* 3C-SiC (F-43m), temperature: 300: PBEsol c-axis lattice thermal conductivity at 300 K (BTE, PBEsol) 477.27 W m-1 K-1 [expt.: thermal conductivity 5 W/(cm K), or 500 W/(m K) (β (cubic, 3C))]